DFT results

* gaseous TaF3(NH2), name: amidotrifluorotantalum: binary-encounter-Bethe (BEB) theory on Hartree-Fock orbitals with an ωB97M-V threshold (remark: not checked against measurements; Hartree-Fock's electronic state may differ from DFT's) electron-impact ionisation rate coefficient for Maxwellian electrons at kT = 2 eV 2.1e-16 m³/s, electron-impact ionisation rate coefficient for Maxwellian electrons at kT = 3 eV 1.3e-15 m³/s, electron-impact ionisation rate coefficient for Maxwellian electrons at kT = 5 eV 8e-15 m³/s, electron-impact ionisation rate coefficient for Maxwellian electrons at kT = 10 eV 4.6e-14 m³/s
* bare TiN(100), reaction [C2H3O2]* + WF6 → F* + [C2H3O2]WF5* at a full inhibitor layer of acetic acid (bound by AcOH → C2H3O2* + ½ H2; 5.6 per nm²), 1.78 nm² cell, gas at 10 Pa: transition-state theory on rev-vdW-DF2//r2SCAN+rVV10 (remark: not checked against measurements; an unconfirmed saddle; its electronic state is in doubt; the adsorbed precursor is ionized, so this holds only at about one per cell; the product can fall back, so it assumes a further step that takes 1 s; with estimated vibrations) log10 of the site-normalised net rate (s⁻¹) at 250 °C, parallel reactions not considered -10.3, log10 of the site-normalised net rate (s⁻¹) at 400 °C, parallel reactions not considered -10.9, log10 of the site-normalised net rate (s⁻¹) at 550 °C, parallel reactions not considered -11.3